Simulation summary

r2SCAN run on Nb5Sb4 [I4/m] finished: compression modulus = 100 GPa
r²SCAN+rVV10 run on Cs10Ag5MnTa4Te20 [C2/c] finished: compression modulus = 16 GPa
r²SCAN+rVV10 run on CO3Pd [Pnma] finished: compression modulus = 49 GPa
r2SCAN run on KNaBa4C12H7 [P3m1] finished: compression modulus = 65 GPa